When the aqueous cleavage of the Si-N bond of Si(OH)2-NH in the ring Si(OH)2NH(SiH2NH)3 (a cluster model of silicon nitride) by HF (3 further explicit waters, etchant at 1 mol/L, associative path) is calculated with ωB97M-V/SMD//B3LYP-D4 (remark: this method missed its lab check; ωB97M-V's Si-N barriers are far below those from measured etch rates), the Gibbs energy barrier at 25 °C (largest rise from the reactants or any minimum reached first) is 45.0 kJ/mol, the log10 of the Eyring rate per bond in s⁻¹ (25 °C, 1 mol/L of etchant) is 4.9 and the log10 of the second-order Eyring rate constant per bond in L mol⁻¹ s⁻¹ (25 °C, dilute limit) is 4.9. When the F–vacancy complex (F_C–V_Si) in 4H-silicon carbide (P6₃mc) (on the hexagonal site of Si and the quasi-cubic site of C, magnetic moment 2 μB at charge +1 and 1 μB at charge 0, metastable configuration at charge 0) is calculated with DD-r²SCAN (remark: from an extrapolated curve; such barriers missed their lab check, and real ones can be far lower), the classical capture barrier from the configuration-coordinate curves (electron capture at charge +1) is 0.82 eV. When an O atom (bonded to 2 In and 1 Ga at 1.97 to 2.16 Å) in amorphous InGaZnO4 (cooled at 270 K/ps) (defect-free, quenched sample 5) is calculated with r2SCAN meta-GGA (remark: such values missed their lab check; a learned potential made the glass), the quadrupole coupling C_Q of ¹⁷O is 3.28 MHz and the field-gradient asymmetry η is 0.64. When the RuCp(CO)2Et/purge/NH₃/purge/H₂/purge sequence for thermal ALD of Ru on Ru(0001) (doses: 10 Pa for 2 s then 100 Pa for 10 s then 100 Pa for 10 s, with 5 s purges) is calculated with a mean-field microkinetic model on rev-vdW-DF2 (worse than guessing on published processes) (remark: this model missed its lab check; the model has no sink for the precursor's carbon, so any that stays limits growth; self-limited growth, with solid C favoured; the cycles swing, perhaps falsely, and their mean is taken), the net Ru growth per cycle (400 °C) is 1.0 atoms/nm². When the asymmetric 40.5° grain boundary (5 -14 3)/(-5 -13 6) (Σ23) in bcc Nb is calculated with PBEsol + Landauer transport (remark: the same calculation in r2SCAN missed its lab check; may depend on the cell's size; a form of nearly equal energy has another resistance), the specific resistance is 0.749 fΩ m², the mean electron reflection probability (incident from the (5 -14 3) grain) is 59.2 %, the mean electron reflection probability (incident from the (-5 -13 6) grain) is 58.7 % and the Landauer conductance per area is 0.7876 ×10¹⁵ S/m². When the gas-phase dissociative ionization e⁻ + NiS → Ni + S⁺ + 2 e⁻ is calculated with B2GP-PLYP-D3(BJ)//ωB97X-D3(BJ) (remark: not checked against measurements), the thermochemical threshold energy at 0 K is 13.38 eV. We ran rev-vdW-DF2//r²SCAN+rVV10 on the reaction [C2H3O2]* + Ru(tmm)(CO)3 → [C2H3O2]Ru(tmm)(CO)2* + CO (Ru(tmm)(CO)3 = tricarbonyl(trimethylenemethane)ruthenium) at a full inhibitor layer of acetic acid (bound by AcOH + OH* → C2H3O2* + H2O; 3.4 per nm²) on amorphous SiO2 with 4.1 OH per nm² (1.45 nm² cell) (remark: not checked against measurements; an unconfirmed saddle; one patch of a glass that a learned potential made; the slab has a lower form) and found that its transition-state energy (relative to the separated reactants) is 1.30 eV and its activation barrier (from the adsorbed state) is 1.84 eV. When Cr on the Zn site in zincite (zinc oxide) is calculated with r2SCAN meta-GGA, the distance from the Cr atom to its nearest neighbour, O (charge +2) is 1.79 Å, the displacement of the Cr atom from the lattice site (charge +2) is 0.02 Å, the distance from the Cr atom to its nearest neighbour, O (charge +1) is 1.89 Å and the displacement of the Cr atom from the lattice site (charge +1) is 0.08 Å. When the reaction MoCl5 → MoCl4* + Cl* at a full inhibitor layer of methanesulfonic acid (bound by MeSO3H + OH* → CH3SO3* + H2O; 3.6 per nm²) on a-Al₂O₃ slab with 7.2 surface OH per nm² (10 Pa gas pressure, 1.11 nm² cell) is calculated with transition-state theory on rev-vdW-DF2//r²SCAN+rVV10 (remark: not checked against measurements; one patch of a glass that a learned potential made; the slab has a lower form; with estimated vibrations), the log10 of the rate constant of the reaction from the adsorbed state in s⁻¹ (400 °C) is -7.2. When an O atom (bonded to 2 Ga and 1 Zn at 1.83 to 1.96 Å) (the higher in coupling of 2 such) in amorphous indium gallium zinc oxide with an atomic ratio of In:Ga:Zn = 1:3:2 (undefected host, quenched structure no. 7) is calculated with HSE06 on r²SCAN geometries (remark: such values missed their lab check; a learned potential made the glass), the quadrupole coupling C_Q of ¹⁷O is 5.32 MHz. We ran r2SCAN meta-GGA on a Zn atom (bonded to 4 O; 3.06 Å from the defect) at interstitial H (charge -1; as a hydroxyl; nearest metals Ga at 2.3 Å, Ga at 2.5 Å, Ga at 2.6 Å, Zn at 3.1 Å and Zn at 3.1 Å) in amorphous GaZnO_x (Ga/Zn = 1/2) (remark: not checked against measurements; a learned potential made the glass; metals trap two of the electrons, and in HSE06 such forms are almost never as stable as charge +1; without the cell's charged background, about 0.2 eV higher per unit of positive charge; with the core hole its sign may differ) and found that its initial-state Zn 1s binding-energy shift (relative to its element's mean in the defect-free film) is 0.09 eV and its initial-state Zn 1s binding-energy shift (relative to the same atom without the defect) is -0.61 eV. When Rh on the Zr site in m-zirconia (N↑ − N↓ equivalent to 1 μB at q = -4 and 0 μB at q = -5, higher-lying local minimum at q = -5) is calculated with HSE06 hybrid DFT (remark: one charge is never the lowest (negative U); it has rearranged away from the named sites), the transition level above valence band (-4/-5) is 5.02 eV and the transition level below conduction band (-4/-5) is 0.27 eV. When an O atom (bonded to Mo; one of 2 alike) of intact adsorbed MoO2Cl2 on Si(100)-(2×1):H,OH with one of each on every dimer and all OH along the same edge of the row (surface concentration Γ = 0.85 nm⁻²) is calculated with r²SCAN on r²SCAN+rVV10 geometries (remark: at best metastable, as a reacted form is lower), the Bader charge of O (ground state) is -0.82 e. When the Sb–H complex (Sb_Ge–Hᵢ) in alpha-germanium (exp. lattice, q = 0, C3v) is calculated with DFT (PBEsol) (remark: the cell may be too small), the bond length H-Ge (at the defect, 64-site cell, one k-point) is 1.625 Å. When the gas-phase reaction WCl2 → WCl + Cl is calculated with a collision-limit estimate on ωB97M-V//PBE0-D3(BJ) (remark: not checked against measurements; a ground state's spin is unsure), the log10 of an upper bound on the high-pressure rate constant in s⁻¹ (200 °C) is -32.8, the log10 of an upper bound on the high-pressure rate constant in s⁻¹ (300 °C) is -24.3 and the log10 of an upper bound on the high-pressure rate constant in s⁻¹ (400 °C) is -18.4. When an ordered monolayer of the phosphonic acid C4H11O3P (R-PO(OH)2 → RPO3H* + H*, R = butyl, H* on a surface anion) on bare monoclinic HfO₂(001) substrate is calculated with rev-vdW-DF2 (remark: not checked against measurements; a small difference, which magnifies errors; at one density or more, includes a rearrangement of the surface; at one density or more, protons moved, so the layer isn't quite the equation's product), the reaction energy per added molecule (on going from 2.53 to 3.79 per nm², negative if favourable) is -2.9 eV.